formula  theory  calculated band gap [eV]
elpasolite K2NaInF6  DD-r2SCANH with spin-orbit coupling  11.65